Calculated properties

[CCSD(T)//ωB97X-D3(BJ)] homogeneous gas-phase protolytic reaction between BBr(NH2)2 and NH3 producing B(NH2)3 and HBr: ΔH_r(T = 298 K) = 9.6 kJ/mol
[PBE0-D3(BJ)//ωB97X-D3(BJ)] homogeneous gas-phase protolytic reaction between HfFI3 and HF producing HfF2I2 and HI (remark: the same calculation in ωB97M-V missed its lab check on transition metals' reaction enthalpies): ΔH_r(T = 298 K) = -30.9 kJ/mol
[CCSD(T)//ωB97X-D3(BJ)] ligand-exchange reaction CpNi(allyl) + GeH4 → CpNiH + GeH3CH2CHCH2 in the gas phase (remark: not checked against measurements; a large T1 diagnostic): ΔH_r(T = 298 K) = 173.2 kJ/mol
[PW6B95-D3(BJ)//ωB97X-D3(BJ)] the gas-phase protolysis Nb(N(CH3)2)5 + HCl → Nb(N(CH3)2)4Cl + HN(CH3)2 (remark: the same calculation in ωB97M-V missed its lab check on transition metals' reaction enthalpies): ΔH_r(T = 298 K) = -97.8 kJ/mol
[ωB97M-V//ωB97X-D3(BJ)] the gas-phase protolysis Co(EtCp)2 + HI → Co(EtCp)I + EtCpH, EtCpH: 1-ethylcyclopentadiene (remark: this method missed its lab check on transition metals' reaction enthalpies): ΔH_r(T = 298 K) = -20.1 kJ/mol, reaction free energy ΔG at 100 °C and 1 bar = -49.2 kJ/mol, reaction free energy ΔG at 200 °C and 1 bar = -56.0 kJ/mol, reaction free energy ΔG at 300 °C and 1 bar = -62.4 kJ/mol, reaction free energy ΔG at 400 °C and 1 bar = -68.4 kJ/mol